When Ga₂Rh₂Sr (No. 129) is calculated with r2SCAN+SOC, the volume per atom is 19.0 Å3/atom.
When ThCs₂I₆(101̄0) surface (No. 164) (film thickness 14.5 Å) is calculated with HISS+SOC, the calculated electronic band gap is 4.28 eV.
We ran PET-OMat-S (machine-learned potential) on substitutional germanium on the indium site (site 2 of 2) in AlGaIn₄N₆ (No. 146) (substituted fraction x = 1/8) and found that its substitution energy E_sub is 0.54 eV.
We ran LDA on RhNbBaO₆(112̄0) surface (No. 149) (film thickness 7.9 Å) and found that its net magnetic moment μ is 0.07 μB/atom.
We ran PBEsol on substitutional aluminum on the indium site (site 4 of 6) in ordered InP₀.₅Sb₀.₅ (No. 6) (substituted fraction x = 1/12) and found that its substitution energy E_sub is -0.40 eV.
When AgRaPoF(100) surface (No. 129) (film thickness 9.4 Å) is calculated with PET-MAD-S 1.6 (machine-learned potential), the surface energy σ is 0.47 J/m².
When As substituting for V in A15 V3Au (Pm-3n) (1 in 24) is calculated with PBEsol, the density of states within about 0.4 eV of the Fermi energy is 1.297 states/eV per atom.
We ran HISS+SOC on PbSe₂(100) surface (No. 140) (film thickness 12.8 Å) (remark: doubtful: it includes the strain energy of another functional's geometry) and found that its surface energy σ is 0.34 J/m².
We ran r2SCAN on the (001) surface of KZrF5 (Immm) (13.7 Å film) and found that its electron affinity is 3.23 eV.
When ordered Mg₀.₅Cd₀.₅Te(010) surface (No. 12) (film thickness 10.5 Å) is calculated with PBEsol, the workfunction is 4.76 eV.
We ran LDA on NbMo2CrN4 (P3m1) and found that its density of states within about 0.4 eV of the Fermi energy is 0.525 states/eV per atom.
When a neutral manganese-site vacancy (7-fold site) in MnSe (No. 166) (in the selenium-rich limit, using a cell of 24 atoms) is calculated with MS1 (remark: not the ground state; doubtful: it includes the strain energy of another functional's geometry), the formation energy is -1.30 eV.